Computed values

| crystal | case | functional | remark | log10 γ (reaction probability per gas-phase collision with the surface, no blocking by the layer, 300 °C) |
|---|---|---|---|---|
| the reaction CH3CH(CH3)OH* → CH3C(CH3)OH* + H* on Rh(111) precovered with 2.5 Me-amd per nm² | 1.57 nm² cell, Me-amd: N,N'-dimethylacetamidinate | harmonic transition-state theory on rev-vdW-DF2 | this method missed its lab check on clean surfaces' barriers; any barrier to entering the layer is left out; may be too fast, as any rise to the separated fragments isn't counted | -5.2 |
| reaction Ru(cymene)(chd)* → Ru(cyclo[C(C(CH3)2)CHCHC(CH3)CHCH])(chd)* + H* on Ru(0001) precovered with 5.0 O per nm² | 1.59 nm² cell, chd: 1,3-cyclohexadiene, cymene: p-cymene | harmonic transition-state theory on optB88-vdW//rev-vdW-DF2 | the same calculation in rev-vdW-DF2 missed its lab check on clean surfaces' barriers; any barrier to entering the layer is left out; may be too fast, as any rise to the separated fragments isn't counted | 0.0 |
| reaction Ir(hfac)(CO)2* → Ir(hfac)(CO)* + CO* on Ir(211) precovered with 7.7 CO per nm² | 1.82 nm² cell, hfac: hexafluoroacetylacetonate | harmonic transition-state theory on r2SCAN+rVV10//rev-vdW-DF2 | the same calculation in rev-vdW-DF2 missed its lab check on clean surfaces' barriers; may be too fast, as any rise to the separated fragments isn't counted | 0.0 |
| HCOOH* → HCOO* + H* on Mo(321) already carrying 9.0 × 10¹⁴ CO/cm² | A = 1.11 nm² | harmonic transition-state theory on r2SCAN+rVV10//rev-vdW-DF2 | the same calculation in rev-vdW-DF2 missed its lab check on clean surfaces' barriers; the layer has a lower arrangement that the search missed; the search may have missed a lower arrangement of the layer; any barrier to entering the layer is left out | 0.0 |